compound; space group; functional; remark; result
BeSrSbH; P3m1, no. 156; PET-OMAD-S (machine-learned potential); -; "Hill-averaged shear modulus GH 37.43 GPa; E_VRH 89.86 GPa; C11 114.9 GPa; C12 26.69 GPa; C13 25.25 GPa; C33 74.58 GPa"
AgScY₂; P4mm, no. 99; PET-OMat-S (machine-learned potential); -; "Hill-averaged shear modulus GH 19.85 GPa; E_VRH 52.16 GPa; C11 68.34 GPa; C12 31.14 GPa; C13 41.79 GPa; C33 54.17 GPa"
Be4CdSSe4; Imm2; PET-OMAD-S (machine-learned potential); -; "Hill-averaged shear modulus GH 40.76 GPa; E_VRH 102.6 GPa; Poisson's ratio (Voigt–Reuss–Hill average) 0.259; longitudinal wave speed cL in a polycrystal 5.256 km s⁻¹; isotropic aggregate VS 2.997 km s⁻¹; θD from the mean sound velocity 377.2 K"
LiCsO₂Cl; Cm, no. 8; SevenNet-0 (machine-learned potential); -; "Hill-averaged shear modulus GH 6.36 GPa; E_VRH 16.67 GPa; Poisson's ratio (Voigt–Reuss–Hill average) 0.309; longitudinal wave speed cL in a polycrystal 2.921 km s⁻¹; isotropic aggregate VS 1.534 km s⁻¹; θD from the mean sound velocity 173.6 K"
V₂TiWC₄; Pmm2, no. 25; SevenNet-0 (machine-learned potential); -; "Hill-averaged shear modulus GH 120.4 GPa; E_VRH 319.6 GPa; Poisson's ratio (Voigt–Reuss–Hill average) 0.327; longitudinal wave speed cL in a polycrystal 7.631 km s⁻¹; isotropic aggregate VS 3.869 km s⁻¹; θD from the mean sound velocity 602.4 K"
Hg₂ZnO₃; Cc, no. 9; MACE-MPA-0+D3(BJ) (machine-learned potential); -; "Hill-averaged shear modulus GH 16.80 GPa; E_VRH 47.44 GPa; frequency of the highest optical mode at Γ in the computed cell 505.3 1/cm; Poisson's ratio (Voigt–Reuss–Hill average) 0.412; longitudinal wave speed cL in a polycrystal 3.522 km s⁻¹; isotropic aggregate VS 1.363 km s⁻¹"
LiZn2AlO4; I-42m; PET-MAD-S 1.6 (machine-learned potential); -; "Hill-averaged shear modulus GH 49.96 GPa; E_VRH 132.1 GPa; C11 155.0 GPa; C12 97.88 GPa; C13 111.2 GPa; C33 163.9 GPa"
Mn2InAl; P4/mmm; r²SCAN; doubtful; "Hill-averaged shear modulus GH 49.78 GPa; E_VRH 122.7 GPa; C11 146.7 GPa; C12 34.83 GPa; C13 54.22 GPa; C33 110.4 GPa"